DFT results

When the third intermediate in the aqueous cleavage of the Si-O bond of Si(CH3)2(OH)-OH (a cluster model of a low-k organosilicate) by water (3 further explicit waters, in pure water, associative path; at this point: adduct) is calculated with B3LYP-D4/C-PCM, the Si-O bond distance (bond to the leaving group) is 1.814 Å.

We ran B3LYP-D4/C-PCM on the first intermediate on the neutral-water route for aqueous cleavage of the Si–O bond of SiF3–OSi(OH)3 (cluster model of SiO2) (2 further explicit waters, in pure water, associative path; at this point: adduct) and found that its Si-O bond distance (bond to the leaving group) is 1.623 Å.

We ran B3LYP-D4/C-PCM on the first transition state in the aqueous cleavage of the Si-O bond of Si(OH)3-OC(O)CH3 (a cluster model of deposited SiO2) by acid hydrolysis with H3O⁺ (3 further explicit waters, etchant at 1 mol/L, associative path; at this point: Si-O forms) and found that its Si-O bond distance (bond to the leaving group) is 1.725 Å, its magnitude of the imaginary vibrational frequency is 156 cm⁻¹, its length of the forming Si–O bond is 2.336 Å and its angle between the incoming and leaving groups at the reaction center is 177 deg.

When the first transition state in the aqueous cleavage of the Si-O bond of Si(CH3)2(OH)-OSi(OH)3 (a cluster model of a low-k organosilicate) by HF with H3PO4 (3 further explicit waters, etchant at 1 mol/L, its parts already together, associative path; at this point: Si-F forms and 3 H transfers) is calculated with B3LYP-D4/C-PCM, the Si-O bond distance (bond to the leaving group) is 1.650 Å, the magnitude of the imaginary vibrational frequency is 156 cm⁻¹, the length of the forming Si–F bond is 2.403 Å and the angle between the incoming and leaving groups at the reaction center is 79 deg.

We ran B3LYP-D4/C-PCM on the intermediate in the aqueous cleavage of the Si-O bond of Si(CH3)(OH)2-OSi(OH)3 (a cluster model of a low-k organosilicate) by HF with H3PO4 (3 further explicit waters, etchant at 1 mol/L, its parts already together, associative path; at this point: adduct) and found that its Si-O bond distance (bond to the leaving group) is 1.812 Å, its new-bond length d(Si–F) is 1.754 Å and its angle between the newly bound group and the leaving group at the reaction center is 173 deg.

We ran B3LYP-D4/C-PCM on the third transition state in the aqueous cleavage of the Si-O bond of Si(OH)3-OC(O)CH3 (a cluster model of deposited SiO2) by water (helped by H3PO4) (3 further explicit waters, etchant at 1 mol/L, associative path; at this point: Si-O breaks) and found that its Si-O bond distance (bond to the leaving group) is 2.285 Å and its magnitude of the imaginary vibrational frequency is 158 cm⁻¹.